First-principles data

DD-r2SCAN gives La on Hf's site next to La on Hf's site in HfO2 in Pca21 (in its lowest form at each charge) (remark: the pair may not be bound; not checked against measurements) a lowest eigenvalue of the elastic dipole tensor in charge state -2, with the Fermi level at the VBM (positive for lattice expansion) of 36.0 eV, a second-largest principal value of the elastic dipole tensor Pij at q = -2 with the Fermi level at the valence band edge (positive sign for expansion) of 40.5 eV and a largest eigenvalue of the defect force-dipole tensor at charge -2, with the Fermi level at the valence band edge (positive when the defect expands the lattice) of 55.5 eV.
rev-vdW-DF2 predicts that Ru at one outermost-plane Si site of the Si-terminated C49-TiSi2(021) slab (axes a < c < b, Ru relaxes off the site) (remark: this method missed its lab check on pure metals; the real surface would probably be partly covered by its own adatoms) has a substitution energy of Ru for Si relative to bulk Ru and bulk Si of 1.26 eV and a segregation energy relative to the equivalent site 5.4 Å below the surface (negative if this site is favored) of 0.00 eV.